Computed values

At the ωB97X-D3(BJ) level, the gas-phase reaction HfCpCl3 + cyclo[NHSiH2NHSiH2] → Hf(NHSiH2NHSiH2(cyclo[CHCHCHCHCH]))Cl3 (second reactant: a molecular model of a silazane ring of two Si; surface modeled: silicon nitride) (remark: the new group bends back onto the metal, which a surface may not allow) shows a d(Hf–C) of the broken bond in the product of 5.26 Å, a Mayer bond order of the broken Hf-C bond in the product of 0.00, a Hf-N distance in the product (new bond) of 2.04 Å, a MBO of the newly formed Hf–N bond in the product of 1.06, a Si-C distance in the product (new bond) of 1.90 Å and a MBO of the newly formed Si–C bond in the product of 0.92.

At the r²SCAN with a full core hole level, an O atom (neighbours Ga at 1.86 Å (which has 5 O), Zn at 1.94 Å (4 O), In at 2.13 Å (5 O); 2.62 Å from the defect) at an O vacancy (charge 0; the missing O was bonded to 2 Ga and 1 Zn; nearest metals Zn at 1.6 Å, Ga at 1.8 Å, Ga at 1.8 Å, Zn at 3.2 Å and In at 3.4 Å) in amorphous InGaZnO4 (cooled at 270 K/ps) (1 eV broadening, energy scale calibrated to ZnO's measured peak) (remark: not checked against measurements; a learned potential made the glass) shows an O K-edge absorption cross section at the 1st of 3 peaks of 1.02 Mb, a peak absorption cross section at the oxygen K edge (2nd peak out of 3) of 0.58 Mb and a σ_abs at the 3rd of 3 O K-edge peaks of 0.40 Mb.

At the HSE06 level, an O atom (bonded to 1 Si at 1.63 Å and 1 Zr at 2.02 Å with an angle of 164°; at the interface) in a stack of o-Hf0.5Zr0.5O2(100) on a-SiO2 (remark: one small model of the interface; the alloy is an ordered stand-in) shows an IAO atomic charge of oxygen in the electronic ground state of -0.88 e.

At the ωB97X-D3(BJ) level, gaseous CuH(vtms) (name: hydrido(vinyltrimethylsilane)copper) shows a centre-to-ligand Cu–H distance of 1.531 Å, a shortest Cu–C bond length (central atom to ligand) of 2.101 Å, a center-to-ligand d_max(Cu–C) of 2.126 Å and a H-Cu-vtms angle of 179 degrees.

According to HSE06+rVV10 on r²SCAN+rVV10 geometries, single W atom on bicrystalline freestanding monolayer h-BN, 21.8° tilt boundary, 5-7 ring structure with B-B bonds (remark: the same calculation in r2SCAN+rVV10 missed its lab check) has a binding energy at the most stable site, relative to the free atom (positive = bound) of 0.90 eV, a relative energy of the permeation transition state (reference: isolated atom) of 0.95 eV, an energy relative to an adatom on the pristine sheet at its deepest site of -0.57 eV and an energy relative to an adatom on the pristine sheet at the transition state for passing through of 1.27 eV.

At the HSE06 level, the point defect Pt_i in sapphire (aluminum oxide) (ground-state configuration in each charge state) (remark: not checked against measurements) shows a double donor level (2+/+) above Ev of 3.82 eV, a pressure coefficient of the energy separation from the VBM up to the (+2/+1) level of 3 meV/GPa and a d(EC − ET)/dp, +2/+1 level of 49 meV/GPa.

At the LAK + a wind-force scattering model level, the Zn solute–vacancy exchange jump into a neighboring Ru site of ruthenium metal (Ru) (No. 194) (d = 2.64 Å, Δ(x, y, z) = (0.33, 0.67, 0.5) in fractional coordinates) (remark: the same calculation in r2SCAN missed its lab check; its sign is often wrong in transition metals) shows an electron-wind coefficient K = Z*_wind ρ for current along the jump (negative for a push along the electron flow) of 46 μΩ·cm.

At the r²SCAN on HSE06 geometries level, the point defect Ni_i in monoclinic hafnia (No. 14) (charge +3, spin 1/2, about C1 symmetry, nucleus: O with 1 Ni at 1.83 Å and 3 Hf at 2.18 to 2.28 Å, 1.83 Å from the atom with the most spin) shows a ¹⁷O quadrupolar coupling constant CQ of -6.10 MHz and a ∫(ρ↑ − ρ↓) dV over the atom's Voronoi cell of -0.016 electrons.

At the r2SCAN level, a Zn atom (bonded to 3 O and 1 H; to 4 O without the defect; 1.72 Å from the defect) at an O vacancy holding two H (charge 0; as two H on metals; the missing O was bonded to 1 In, 1 Ga and 1 Zn; nearest metals Zn at 1.9 Å, Ga at 1.9 Å, In at 2.3 Å, Zn at 3.4 Å and Zn at 3.5 Å) in In-Ga-Zn oxide (amorphous, 5:1:6 metal atomic ratio) (remark: such values missed their lab check; a learned potential made the glass) shows a ⁶⁷Zn C_Q of -24.5 MHz and an electric-field-gradient (EFG) asymmetry η of 0.65.

At the r²SCAN + a Boltzmann size-effect model level, ditantalum nitride (Ta2N) (No. 164) (monocrystalline with (11-20) top facet, current flow in the plane of that facet and normal to [0001], zero surface specularity) (remark: not checked against measurements; its bulk resistivity comes from a calculation that missed its lab check) shows a ρ(295 K) of a square wire, w = h = 5 nm of 46.5 μΩ·cm, a ρ(295 K) of a square wire, w = h = 10 nm of 34.0 μΩ·cm and a ρ(295 K) of a square wire, w = h = 20 nm of 27.8 μΩ·cm.

According to r2SCAN, the C54 TiSi2(001) / 3 atomic planes of N-terminated rock-salt TiN(111) / bcc Mo(110) junction (stack read upward, surface cells matched 7:18:20, imposed strain up to 3.1%, close-packed-row misorientation 15° at the first interface and 0° at the second, lattice constants increasing from a to c) (remark: an idealized interface) has a bottom TiSi2 net charge per area (Bader partitioning) of 11.2 e/nm², a net sheet charge density of the TiN (Bader partitioning) of -21.0 e/nm² and a net sheet charge density of the upper Mo (Bader partitioning) of 9.8 e/nm².

At the PBEsol on r²SCAN+rVV10 geometries level, a polar o-phase (Pca21) ZrO2 (111) film with 5 layers of metal ions and vacuum on both sides (top and bottom surfaces each with 1 adsorbed HF per 46 Å² cell, polar direction c) (remark: not checked against measurements; it may have no barrier to the lower form; sensitive to the arrangement of H; only metastable) shows a vacuum level difference between the polar faces (positive minus negative) of -1.34 eV.

At the PBE0-D3(BJ)//ωB97X-D3(BJ) level, TaBr5 + SiH2Cl2 → Ta(SiHCl2)Br4 + HBr (silylation, gas phase) (remark: not checked against measurements) shows an enthalpy of reaction at 298 K of 100.1 kJ/mol.

According to ωB97M-V/SMD//B3LYP-D4, the aqueous Al(OH)2(H2O)-SbH2 + HCl reaction (Al–Sb cleavage, AlSb cluster model) (3 extra explicit H2O, [preassociated etchant] = 1 M, via initial coordination of the entering group to the metal) (remark: this method missed its lab check; includes the metal's uptake of water; the metal may hold too few waters) has an electronic energy of the post-reaction complex with respect to the separated reactants of -137.5 kJ/mol.

According to HSE06-D3(BJ)//r²SCAN+rVV10 with a ωB97M-V cluster correction, the etch step (*Si)2CF2 + HF(g) → (*Si)CHF2 + *SiF (HF breaking the C-Si back bond; once the site has reacted with 1 F2; C in place of the reacting Si atom) on F/Si(100)-(2×1) with F-Si-Si-F dimers (in-plane cell area of 1.18 nm²) (remark: r2SCAN+rVV10 missed its lab check on barriers) has an Ea (from the adsorbed state) of 2.26 eV, a transition-state energy relative to the separated reactants of 2.00 eV, an Ea (reverse) of 3.22 eV and a largest energy rise from any state to a later one on the reaction profile (overall barrier) of 2.26 eV.

According to PBE0-D3(BJ)/SMD//B3LYP-D4, the Si-N hydrolysis step in acidic wet etching of SiCN (modeled by the Si(NH2)3-N(CH3)2 cluster) with aqueous H3O⁺ (associative attack at 1 molar etchant, with 3 more water molecules included explicitly) (remark: this method missed its lab check) has a reactant-complex free energy at 25 °C, referenced to the free reactants of -46.4 kJ/mol, a ΔG‡(TS1) vs. separated reactants (Si–O formation, 25 °C) of -14.1 kJ/mol, a Gibbs energy change from the separated reactants to the first intermediate (adduct) at 25 °C of -24.9 kJ/mol, a G_rel of the 2nd TS (3 H transfers, T = 25 °C, zero at isolated reactants) of -18.3 kJ/mol, a second-intermediate free energy referenced to the free reactants (adduct, 25 °C) of -94.3 kJ/mol and a Gibbs free energy of TS3 (Si-N bond cleavage and H transfer) relative to the separated reactants at 25 °C of -59.5 kJ/mol.

At the LDA level, Sc-doped wurtzite AlN with Sc on 25% of cation sites ((0001) layer biaxially strained by -3%, one Al36Sc12N48 quasirandom cell, no configurational averaging) (remark: not checked against measurements) shows a static dielectric constant perpendicular to c at fixed strain of 9.16 and a static k value along c at fixed strain of 11.02.

According to RPBE//rev-vdW-DF2, the elementary step O2* → 2O* on the Ir(111) surface has an intrinsic activation energy of the surface step, from the adsorbed reactant of 0.13 eV and an apparent activation barrier, referenced to the gas-phase reactant of -0.73 eV.

At the r²SCAN ΔSCF on HSE06 geometries level, a Si atom (bonded to 1 O at 1.61 Å, 2 C at 1.86 to 1.88 Å and 1 Si at 2.17 Å; bonded to the added Si; 0.6 Å into the 4H-SiC from the interface at the Si face (0001) of 4H-SiC) at Si on C's site (charge 0; 1.1 Å into the 4H-SiC from the interface at the Si face (0001) of 4H-SiC) in a stack of 4H-SiC/SiO2 heterostructure formed on the polar faces (remark: atoms' shifts narrowly missed their lab check; one small model of the interface; the frozen core made Si's shifts 12% too large in test molecules) shows a ΔBE (Si 2p, same atom, with defect minus without) of -0.75 eV.

At the r²SCAN+rVV10 level, vacancy-compensated Ca-doped Hf0.5Zr0.5O2 (monoclinic, P21/c) with 6.25% Ca on cation sites and 3.12% vacancies on O sites (+2% biaxial strain relative to the polar phase's (001) plane, lowest-energy orientation for this phase, one Hf15Zr15Ca2O62 SQS cell) shows an average Bader charge of Ca of 1.58 e, an average Bader charge of Hf of 2.72 e, an average Bader charge of Zr of 2.68 e and an average Bader charge of O of -1.36 e.

According to PBEsol + defect scattering theory, Au on Ta's site in Ta (Im-3m) has a specific residual resistivity (dilute limit) of 3.66 μΩ cm per at.%.

According to ωB97M-V/SMD//B3LYP-D4, the aqueous-phase attack of the H2F3⁻ ion that cleaves the Si–N bond of Si(NH2)3-N(SiH3)2 (a cluster representing silicon nitride) (associative attack at 1 molar etchant, with 3 more water molecules included explicitly) (remark: this method missed its lab check; probably overstates the barrier, as another protonated group would leave first; ωB97M-V's Si-N barriers are far below those from measured etch rates) has a Δ‡G at 25 °C (greatest increase from the reactants or any preceding local minimum, counting those off the path) of 79.4 kJ/mol and a log10 of the Eyring rate constant per bond (s⁻¹) at 25 °C and 1 M etchant of -1.1.

At the HSE06 on r²SCAN geometries (VASP) level, Sn on Ge's site at the coherent twin boundary on (111) in Ge (Fd-3m) (charge 0) (remark: not checked against measurements) shows a segregation energy at the site closest to the fault plane (negative = bound) of -0.029 eV.

According to HSE06, an O vacancy with added N near the interface of HfO2 on Si(001) (0.3 Å into the amorphous HfO2 from interface 1, the upper (001) face of Si against HfO2) (remark: one site in one model; includes a wider rearrangement of the stack; not checked against measurements) has a dissociation energy for release of a free N atom, defect charge q = +1 in both initial and final states of 7.85 eV.

According to HSE06 + transition-state theory with a kT/h prefactor, an O vacancy near the interface of amorphous La2O3 on amorphous SiO2 (0.5 Å into the amorphous La2O3 from interface 1, total charge 0, reaction: the O vacancy + H2 → 2 H on its cations) (remark: one path at one site in one model; not checked against measurements) has a log10(k_rev/s⁻¹) with zero-point energy correction at 125 °C of 0.5 and a log10(k_rev/s⁻¹) with zero-point energy correction at 400 °C of 5.8.

At the LDA level, HfO2 in the orthorhombic Pbcn structure with 6.25% Al and 6.25% Ta substitution on the cation sublattice (stress-free, Hf28Al2Ta2O64 SQS supercell, one configuration) (remark: not checked against measurements) shows an energy referenced to the polar Pca21 structure of 78.7 meV per formula unit.

According to HSE06-D3(BJ)//r²SCAN+rVV10, the etch step (*O)2SiF2 + F(g) → (*O)SiF3 + *O• (F• breaking the Si-O back bond, from the Si side; once the site has reacted with 1 HF) on crystalline SiO2 in the α-cristobalite form, (101) face, with 4.9 F atoms/nm² (cell area 1.63 nm²) (remark: not checked against measurements) has an E_ads before reaction (negative = bound) of -0.03 eV, an energy of the product relative to the separated reactants of -0.59 eV and a ΔE (separated reactants → product, best site) of -0.86 eV.

According to r2SCAN, an O atom (bonded to 2 In and 2 Ga at 2.01 to 2.18 Å) in amorphous oxide of In and Ga in the atomic ratio 1:1 (no defects, quench #1) (remark: such values missed their lab check; a learned potential made the glass; the sign means little, as η is near 1) has an oxygen-17 quadrupolar coupling C_Q of 2.65 MHz and an electric-field-gradient (EFG) asymmetry η of 0.98.

At the B2GP-PLYP-D3(BJ)//ωB97X-D3(BJ) level, gaseous HfF4(OH2) (name: aquatetrafluorohafnium) (remark: not checked against measurements; DFT may falsely share the charge between the ion's pieces) shows an adiabatic ionisation potential (AIP) for forming the cation as weakly bound fragments of 11.96 eV.

According to CCSD(T)//ωB97X-D3(BJ), the gas-phase dissociative electron attachment e⁻ + AlMe3(PH3) → AlMe2(PH3)⁻ + CH3 (remark: not checked against measurements) has a thermochemical threshold Eth(0 K) of 2.87 eV.

According to rev-vdW-DF2, MoO2I2(a) → MoO2I(a) + I(a) on the Mo(110) surface with a preadsorbed carbon density of 8.9 atoms/nm² (A = 1.12 nm²) (remark: this method missed its lab check on clean surfaces' barriers; the layer has a lower arrangement that the search missed; the surface itself rearranges; the layer rearranges into a higher form than its reference, and a lower one may exist; may include a further rebuilding of the surface) has an apparent activation barrier, referenced to the gas-phase reactant of -6.60 eV.

At the transition-state theory on ωB97M-V//PBE0-D3(BJ) level, the gas-phase reaction SnMe3(OMe) → SnHMe3 + HCHO (remark: not checked against measurements) shows a log10 k∞ (s⁻¹) at 200 °C of -11.4, a log10 k∞ (s⁻¹) at 300 °C of -7.1 and a log10 k∞ (s⁻¹) at 400 °C of -4.1.